Computed values

| Formula | Symmetry | System | Method | Result |
|---|---|---|---|---|
| Ge<sub>2</sub>STe | Cm, No. 8 | (010) face, t<sub>film</sub> = 8.1 Å | WC | ionization potential 4.89 eV |
| CdHgTe<sub>2</sub> (cadmium mercury telluride) | P3m1, No. 156 | (11-20) face, t<sub>film</sub> = 7.0 Å | PBE | ionization potential 5.34 eV |
| Ba<sub>2</sub>SrTi<sub>3</sub>O<sub>9</sub> (barium strontium titanium oxide) | Cmmm, No. 65 | - | MACE-MPA-0 (machine-learned potential) | volume 12.8 Å³/atom |
| Nb<sub>5</sub>CN<sub>4</sub> | I4/m, No. 87 | (110) face, t<sub>film</sub> = 9.9 Å | PBE | work function 3.27 eV |